DFT results

anatase TiO2 in I41/amd, Al on Ti's site next to interstitial H, charge 0
functional: r2SCAN meta-GGA
q$_{Bader}$(O) for one atom 4.5 Å from the defect center: -1.16 e
q$_{Bader}$(O) for one atom 4.9 Å from the defect center: -1.15 e

gas-phase reaction SiH3(iPr) → SiH4 + propene
functional: transition-state theory on ωB97M(2)//PBE0-D3(BJ)
remark: not checked against measurements
common logarithm of the unimolecular rate coefficient in the high-pressure limit (s⁻¹), 200 °C: -24.7
common logarithm of the unimolecular rate coefficient in the high-pressure limit (s⁻¹), 300 °C: -18.1
common logarithm of the unimolecular rate coefficient in the high-pressure limit (s⁻¹), 400 °C: -13.4

low-density a-InGaZnO$_{4}$ (ρ = 4.75 g/cm³), Zn atom (bonded to 5 O; 2.57 Å from the defect) at interstitial H (charge +1; as a hydroxyl; nearest metals In at 2.5 Å, In at 2.5 Å, Zn at 2.6 Å, In at 2.7 Å and In at 2.7 Å)
functional: r2SCAN meta-GGA
remark: such values missed their lab check; a learned potential made the glass
nuclear quadrupole coupling constant C_Q of ⁶⁷Zn: 21.4 MHz
quadrupolar asymmetry: 0.79

amorphous SiO$_{2}$ surface bearing 4.1 OH groups per nm², reaction O-[C6H12BO2]* + MoCl5 → O-MoCl4* + [C6H12BO2]Cl at a full inhibitor layer of pinacolborane (bound by HBpin + H* → BC6H12O2* + H2; 2.8 per nm²), 10 Pa gas pressure, 1.45 nm² cell
functional: transition-state theory on rev-vdW-DF2//r2SCAN+rVV10
remark: not checked against measurements; one patch of a glass that a learned potential made; the reference layer relaxed to a lower form; the slab has a lower form; with estimated vibrations
Arrhenius activation energy referenced to the adsorbed state at 400 °C: 2.16 eV
log10(k/s⁻¹) from the adsorbed state at 400 °C: -4.0
log10(k_−1/s⁻¹) for the reverse step at 400 °C: 8.0
log10 of the reactive sticking coefficient at 400 °C: -17.2

gas-phase dissociation tfac → CH3C(O)CHCO + CF3, parent molecule: the neutral radical of the trifluoroacetylacetonato ligand
functional: ωB97M-V//ωB97X-D3(BJ)
remark: not checked against measurements
dissociation energy at 0 K: 1.22 eV

isolated neutral Ca–Y diatomic system, pair energy minus the sum of the isolated-atom energies, lowest state found
functional: scalar-relativistic CCSD(T)
remark: not checked against measurements
interaction energy ΔE$_{int}$ at 0.9 Å: 210.1 eV
interaction energy ΔE$_{int}$ at 1 Å: 138.7 eV
interaction energy ΔE$_{int}$ at 1.1 Å: 94.21 eV
interaction energy ΔE$_{int}$ at 1.2 Å: 64.97 eV
interaction energy ΔE$_{int}$ at 1.3 Å: 45.30 eV
interaction energy ΔE$_{int}$ at 1.4 Å: 31.86 eV

Al$_{2}$O$_{3}$(0001) (α phase, clean surface), surface Al atom (bonded to 3 O, and to Cl of the adsorbate; 0.4 Å above the adsorbate-free surface's top heavy atom) beside reacted Si2Cl6 (split into Cl5Si2 (on Al and O) and Cl (on Al)), surface coverage 0.73 nm⁻²
functional: HSE06 ΔSCF on r2SCAN+rVV10 geometries
remark: its lab check passed, but had no case like this; its calibration, in a metal, may not carry over; other products may be lower
Al 2p3/2 BE (vs. E$_{vac}$ of the adsorbate-free surface, one-point calibration to experiment): 79.25 eV

Ru(0001), with a quarter layer of O in hcp hollows (2×2), Si atom (in C6H18N3Si; bonded to 3 N, and to O of the surface) of reacted SiH(NMe2)3 (split into C6H18N3Si (on O) and H (on Ru)), coverage 0.99 per nm²
functional: r2SCAN on r2SCAN+rVV10 geometries
remark: other products may be lower
Bader effective charge of silicon in the ground state: 3.11 e
atoms-in-molecules (AIM) charge on Si with the core vacancy present and its charge counted: 3.13 e
Bader electrons gained by the adsorbate upon core-hole creation (overestimates the charge transfer): 0.54

gaseous Ge(NMe2)2(OiPr)2
functional: PBE0-D3(BJ)
electric dipole moment: 0.26 D
HOMO energy level: -6.22 eV
computed ΔE$_{HOMO}$-LUMO: 5.99 eV
ZPE: 950.3 kJ/mol
molar entropy under standard conditions of pressure, 298 K: 630 J/(mol K)
harmonic IR peak position of the most intense band: 1008 cm-1

fluorinated wurtzite ZnO(10-10) with 11.9 F/nm², reaction Zn(CO)2* + 2 F* → Zn vacancy + ZnF2(CO)2(g) at a top Zn atom (originally bonded to 4 F and 1 O), surface area of 1.34 nm² per cell
functional: r2SCAN+rVV10
remark: not checked against measurements; a state may be metastable; the surface is metastable, as it has a lower form
etch product desorption energy: 3.22 eV

Ta at the Mo/TiN coincidence phase boundary, (110) plane of Mo against the N-terminated (111) plane of TiN, 1 solute per 0.98 nm², 14:13 surface unit cell match, twist angle 0.8°, TiN strain 0.2% and -2.7%
functional: r2SCAN meta-GGA
remark: not checked against measurements; an idealized interface, with no sites tried inside the TiN; the fracture surfaces are metastable
free-surface segregation energy, solute on the TiN fracture surface, referenced to a substitutional site in bulk molybdenum (negative if bound): -1.94 eV

SiBr3Cl adsorbed on Mo/Si-terminated tetragonal MoSi2(110)
functional: rev-vdW-DF2
remark: this method missed its lab check on binding energies
harmonic-oscillator adsorption free energy at 10 Pa, 200 °C: -1.18 eV
harmonic-oscillator adsorption free energy at 10 Pa, 300 °C: -0.92 eV
harmonic-oscillator adsorption free energy at 10 Pa, 400 °C: -0.66 eV

4H-SiC, substitutional Cu impurity at the C site, polytype 4H, site C(k), defect charge +3, Cu off-site after relaxation, defect density 1e20 cm^-3, scattering by free carriers excluded
functional: PBEsol (partly with r2SCAN force constants) + T-matrix and Boltzmann transport
remark: the same calculation in r2SCAN missed its lab check on dopants that give free carriers; from a small supercell, whose images affect the defect strongly
average mass-only phonon-defect scattering rate at 2 THz: 0.32 ns⁻¹
average mass-only phonon-defect scattering rate at 3 THz: 2.0 ns⁻¹
average mass-only phonon-defect scattering rate at 4 THz: 9.1 ns⁻¹
average mass-only phonon-defect scattering rate at 6 THz: 140 ns⁻¹
average mass-only phonon-defect scattering rate at 8 THz: 92 ns⁻¹
average mass-only phonon-defect scattering rate at 12 THz: 55 ns⁻¹

β-Ga$_{2}$O$_{3}$, substitutional C impurity at the O site, O site (CN = 3, incl. 2 Ga_tet), net charge +4, off-site C after relaxation, interstitial-vacancy-pair-like, excl. free-carrier scattering, defect conc. 1E20/cm3, direction-averaged
functional: PBEsol (partly with r2SCAN force constants) + T-matrix and Boltzmann transport
remark: the same calculation in r2SCAN missed its lab check on dopants that give free carriers; the defect's scattering is probably a little low; rough, as an atom is too loosely held to be harmonic
lattice thermal conductivity at 300 K with defect scattering from force-constant changes only: 8.17 W/(m·K)

AlMe3 adsorbed on fluorinated bixbyite In2O3(111), with 3.4 bridging F per nm², coverage 0.56 per nm², intact
functional: rev-vdW-DF2//r2SCAN+rVV10
remark: not checked against measurements; counts from the monomer, though the vapour can be largely dimers; at best metastable, as a reacted form is lower in r2SCAN+rVV10
E$_{ads}$ (negative for stable adsorption): -1.62 eV

gas-phase reaction Hf(CH3)2Cp2 + Si(NH2)4 → Hf(CH3)(NH2)Cp2 + Si(CH3)(NH2)3, second reactant: a molecular model of an amino group; surface modeled: silicon nitride
functional: ωB97X-D3(BJ)
Hf–N internuclear separation for the new bond in the first-listed product: 2.06 Å
Mayer's bond order for the new hafnium-nitrogen bond in the first-listed product: 1.18
Hirshfeld charge of Hf in the first product: 0.53 e
length of the newly formed Si–C bond in the second product: 1.87 Å
Mayer bond index for the Si-C bond formed in the second product: 1.12
Hirshfeld charge at the Si center of the second product: 0.45 e

BOC(CH$_{3}$)(CHC(CH$_{3}$)(O)) adsorbed on the Mo(110) surface
functional: rev-vdW-DF2
remark: some starts fell apart, so it may be short-lived
net charge of the adsorbed species by Bader analysis: -1.56 e
ΔWF on adsorption, 1.12 nm² per adsorbate: -0.35 eV
largest harmonic frequency of the adsorbed species: 3026 cm-1

isolated neutral Cu–Sr diatomic system, collision: head-on, energy: CM frame, electronic state: lowest found
functional: scalar-relativistic Hartree-Fock
remark: not checked against measurements
minimum approach distance at an energy of 1 eV: 2.378 Å
minimum approach distance at an energy of 3 eV: 2.033 Å
minimum approach distance at an energy of 10 eV: 1.624 Å
minimum approach distance at an energy of 30 eV: 1.320 Å
minimum approach distance at an energy of 100 eV: 1.033 Å
minimum approach distance at an energy of 300 eV: 0.808 Å

interstitially incorporated Ru in amorphous Ru$_{37}$Ta$_{37}$N$_{26}$, relaxed from the largest voids, site-averaged
functional: RPBE on r2SCAN geometries
remark: the same calculation in r2SCAN missed its lab check; a learned potential made the glass; single hops understate the barrier to diffusion
smallest single-jump activation barrier: 1.34 eV
saddle-point solution energy of the lowest-barrier hop vs. bulk Ru: 2.41 eV

interstitial H in a non-crystalline In-Ga-Zn mixed oxide (In:Ga:Zn = 5:1:6 by moles of metal), charge: -1, geometry: hydroxyl, O–Zn: 2.03 Å, O–In: 2.16 Å, H to next O: 1.52 Å
functional: r2SCAN meta-GGA
remark: a learned potential made the glass; this method's wavenumbers just missed their lab check
calculated harmonic O-H stretch frequency: 2660 cm-1
d_O-H: 1.018 Å
q$_{Bader}$(H): 0.62 e

Ti(CH3CH(CH2)CH3)(CH3)Cl2 adsorbed on Al-terminated γ-TiAl(110)
functional: rev-vdW-DF2
remark: this method missed its lab check
formation energy referenced to solid Ti and gas-phase CH$_{4}$, HCl and H$_{2}$: -1.42 eV

an extra B atom in amorphous Ru50Ta50, relaxed from the largest voids, mean over sites
functional: RPBE on r2SCAN geometries
remark: the same calculation in r2SCAN missed its lab check; a learned potential made the glass; single hops understate the barrier to diffusion
smallest single-jump activation barrier: 1.04 eV

one Na atom on unsupported 1H-MoS$_{2}$ monolayer with three S columns removed around a single ring, adsorbed state, 75-atom supercell of the sheet
functional: HSE06+rVV10 on r2SCAN+rVV10 geometries
highest occupied level relative to vacuum on the atom side: -5.55 eV
LUMO level, with the atom-side vacuum level as zero: -4.60 eV

a-In–Ga–Zn–O with cation ratio In:Ga:Zn = 2:1:1, In atom (bonded to 5 O at 2.09 to 2.23 Å), no defects, quench #7
functional: r2SCAN with semicore states
remark: such values missed their lab check, which had only other elements; a learned potential made the glass
¹¹⁵In NMR quadrupolar coupling parameter C_Q: 204 MHz

intralayer interstitial Si in free-standing monolayer WSe$_{2}$ (2H phase)
functional: HSE06 hybrid DFT
remark: the same atoms are lower as another defect; such sites, shapes and spins missed their lab check
net magnetic moment from spin at q = +1: 1 Bohr magnetons
nearest-neighbour Si–Se distance in charge state +1: 2.29 Å
q$_{Bader}$(Si), charge state +1: 1.01 e
net magnetic moment from spin at q = 0: 0.0 Bohr magnetons
nearest-neighbour Si–W distance in charge state 0: 2.29 Å
q$_{Bader}$(Si), charge state 0: 1.86 e

gaseous AlO(OH)⁻, doublet, anion of: hydroxooxoaluminium
functional: ωB97X-D3(BJ)
Al partial atomic charge (Hirshfeld): 0.10 e
Hirshfeld net atomic charge of the lone O substituent at the central Al: -0.74 e
Hirshfeld charge on the hydroxyl group: -0.36 e
Hirshfeld spin population on the Al atom: 0.79
Hirshfeld spin on the terminal O bound directly to the central Al: 0.14
Hirshfeld ρ$_{s}$(OH ligand): 0.07

beta-Si3N4 in P63/m, interstitial C, charge 0, spin 1, about Cs symmetry, nucleus: Si with 4 N at 1.73 to 1.74 Å, 5.25 Å from the atom with the most spin
functional: DD-PBE0 on HSE06 geometries
atomic spin population (Voronoi partitioning): 0.003 electrons

N_O point defect close to the interface of amorphous HfO$_{2}$ on amorphous InGaZn$_{4}$O$_{7}$, 0.5 Å from interface 1 on the amorphous InGaZn$_{4}$O$_{7}$ side
functional: TASK
remark: one site in one model; a metastable level in HSE06; the glass itself may hold the carrier; the same calculation in HSE06 missed its lab check
(+1/0) charge transition level above the VBM of amorphous InGaZn$_{4}$O$_{7}$: 0.60 eV
(0/-1) charge transition level above the VBM of amorphous InGaZn$_{4}$O$_{7}$: 0.87 eV

Cu_4/InP(110) (clean surface), lowest-energy isomer identified, without surface reaction
functional: rev-vdW-DF2
remark: the same calculation in r2SCAN+rVV10 missed its lab check; an atom lies within the surface; may include a change of the surface itself; includes the cost of raising sunken adatoms to the surface; rests on an intact structure that is metastable against reacting with the surface
energy to remove one atom from the cluster as an isolated adatom: 0.96 eV

t-phase ZrO$_{2}$ (P42/nmc) with 6.25% Co (cation-site basis) and 3.12% compensating O vacancies (O-site basis), no applied stress, one SQS realization with cell contents Zr$_{30}$Co$_{2}$O$_{62}$
functional: DFT-LDA
remark: not checked against measurements
mean electronic dielectric constant: 5.64

gaseous GeCl3(OPh)
functional: PBE0-D3(BJ)
shortest Ge-Cl bond length (center to ligand): 2.106 Å
max. Ge-Cl bond length (central atom to ligand): 2.118 Å
coordination bond length Ge-O, central atom to ligand: 1.751 Å
intrinsic atomic orbital (IAO) charge of the central Ge atom: 1.20 e
Q$_{Bader}$ of the central Ge: 2.12 e

formation of surface-bound ethylcyclopentadienyl and SiH from adsorbed cyclo[C(CH$_{2}$CH$_{3}$)(SiH)CHCHCHCH] on the mixed Ni–Si termination of NiSi(111)
functional: optB88-vdW//rev-vdW-DF2
remark: the same calculation in rev-vdW-DF2 missed its lab check; the surface itself rearranges
E$_{a}$ from the adsorbed reactant: 0.57 eV